Simulation summary

Task: estimate the r2SCAN+rVV10+SOC result for monoclinic La4NiPt3Si4 (No. 5) (under 1.5 GPa).
Answer: density of states within about 0.4 eV of the Fermi level 0.636 states/eV per atom